Simulation summary

- TiAs (space group P63/mmc), (11-20) surface, 5.4 Å film: r²SCAN (remark: doubtful: it includes the strain energy of another functional's geometry) surface energy per unit area 1.51 J/m2
- AgCu2Al3 (space group C2), (100) surface, t_film = 4.5 Å: r²SCAN (remark: doubtful: it includes the strain energy of another functional's geometry) surface energy per unit area 0.68 J/m2
- NaSnN (space group P6_3mc), (11-20) surface, t_film = 8.3 Å: GGA-PBEsol surface energy per unit area 0.91 J/m2
- MnP-type palladium monosilicide (space group Pnma), (010) surface, t_film = 3.5 Å: rev-vdW-DF2 (remark: doubtful: it includes the strain energy of another functional's geometry) surface energy per unit area 1.61 J/m2